Calculated properties

| Compound | System | Theory | Remark | Result |
|---|---|---|---|---|
| TiN(111)–orthorhombic Hf0.5Zr0.5O2–TiN(111) sandwich structure with its oxygen content raised by 5.6 atoms/nm² | interstitial F (2.1 Å into the orthorhombic Hf0.5Zr0.5O2 from the electrode's outer plane that the polarization points away from; nearest its centre are F at 0.0 Å, Ti at 2.1 Å and Zr at 2.1 Å) in a stack | PBEsol on r²SCAN geometries | atoms' shifts narrowly missed their lab check; one small model of the interface; the oxide has a head-to-head domain wall | initial-state Ti 2p BE with the defect minus that without it, for one atom 2.1 Å from the defect center -0.15 eV; initial-state Zr 3d BE with the defect minus that without it, for one atom 2.1 Å from the defect center 0.01 eV; initial-state Zr 3d BE with the defect minus that without it, for one atom 2.2 Å from the defect center -0.27 eV; initial-state O 1s BE with the defect minus that without it, for one atom 2.3 Å from the defect center -0.60 eV; initial-state O 1s core-level shift (CLS) in binding energy due to the defect for a single atom at 2.4 Å from its centre (lower in value of 2 inequivalent sites there) -0.49 eV; defect-induced initial-state O 1s binding-energy shift for one atom 2.4 Å from the defect center (higher-valued of 2 site types at that distance) -0.25 eV |
| monoclinic HfO2(001) film with Ti3AlC(001) top and bottom electrodes | Si on Ti's site (in the electrode's outer plane; nearest its centre are Si at 0.0 Å, C at 2.0 Å and Ti at 2.7 Å) in a stack | PBEsol on r²SCAN geometries | atoms' shifts narrowly missed their lab check; one small model of the interface; atoms move off their sites; the stack's own moments are left out | defect-induced Ti 2p core-level binding energy shift (initial-state approximation, mean of 2 atoms at 2.9 Å from the defect centre) 0.06 eV; initial-state Al 2p BE with the defect minus that without it, for one atom 2.9 Å from the defect center 0.19 eV; initial-state O 1s BE with the defect minus that without it, for one atom 3.1 Å from the defect center -0.01 eV; initial-state Hf 4f BE with the defect minus that without it, for one atom 3.2 Å from the defect center 0.08 eV; initial-state O 1s BE with the defect minus that without it, for one atom 3.4 Å from the defect center 0.21 eV; initial-state Hf 4f BE with the defect minus that without it, for one atom 3.5 Å from the defect center 0.09 eV |